DFT results

At the DFT (PBEsol) level, ErNi4Ag (F-43m) (-1.5% biaxial strain in the (001) plane, other dimensions held) shows a highest spin moment of any atom of 2.659 μB and an average in-plane stress (tensile positive) of -5.745 GPa.
According to PET-OMAD-S (machine-learned potential), osbornite (TiN) (+1% uniaxial strain along [110], other dimensions held) has a strain-induced change in total energy of 1.406 meV per atom and a tension-positive uniaxial stress of 4.840 GPa.
At the vdW-DF-cx level, cubic PbTiO3 (Pm-3m) shows a lowest Γ-point phonon frequency excluding acoustic modes (imaginary reported as negative) of -126.3 cm⁻¹.
According to DFT (PBE), Ti3VO8 (Immm) (+1% uniaxial strain along [010]) has a lattice parameter a of 5.868 Å, a unit cell dimension b of 6.597 Å, a c-axis length of 6.570 Å, a theoretical density of 4.212 g/cm3, a mean nearest-neighbour distance of 1.942 Å and a min. O–1NN distance of 1.919 Å.